* SnAl$_2$ZnO$_6$ (space group R3, #146), R3-type order, 46% pairs of dissimilar atoms: SevenNet-l3i5 (machine-learned potential) cell volume per atom 10.2 A^3/atom
* SnCuRuSc (space group F$\bar{4}$3m, #216): TASK computed band gap E$_g$ 0.00 eV
* PtCoCaSi$_2$ (space group I$\bar{4}$m2, #119): SevenNet-0 (machine-learned potential) min. optical phonon freq. at Γ (imag. as negative) 103.9 cm^-1
* Sn$_2$SeTe (space group P4/mmm, #123): DFT-r2SCAN (remark: without LO-TO splitting) highest optical phonon frequency at Γ 71 cm^-1
* Ge13C (space group I-4m2): PET-OMat-S (machine-learned potential) elastic modulus C$_{44}$ 54.35 GPa, Poisson's ratio ν$_H$ in the Hill approximation 0.213, Vickers hardness H$_V$ from an empirical formula 6.670 GPa, polycrystalline longitudinal sound velocity 4.841 km/s, polycrystalline transverse sound velocity 2.925 km/s, θ$_D$^el 343.7 K
* RbNa2Bi (space group Pmmn): DFT-PBEsol (remark: without LO-TO splitting) highest optical phonon frequency at Γ 178 cm^-1
* La2GeCl2 (space group R-3m): HSE06+D3 unit-cell edge length a 4.356 Å, cell parameter along the c axis 28.49 Å, calculated density 4.484 g/cm^3, mean nearest-neighbor separation 2.972 Å, shortest La–neighbor distance in the first coordination shell 2.954 Å, distance from lanthanum to the furthest atom in its first coordination sphere 3.044 Å
* Pt$_3$Co (space group Pmmn, #59): PBEsol+DMFT long-time d-shell moment in the paramagnet (maximum over sites) 1.501 μ_B, highest instantaneous on-site magnetic moment of the d electrons 1.872 μ_B, mass enhancement factor 2.379